Simulation summary

Task: estimate the DFT (r2SCAN) result for Zn at the bcc W Σ5 (210)[001] symmetric tilt GB (most stable site, one solute atom per 0.90 nm²).
Answer: shortest Zn-W distance from the solute 2.50 angstrom, Bader charge of the Zn solute -0.35 e and Voronoi cell volume of the Zn solute 14.9 Å^3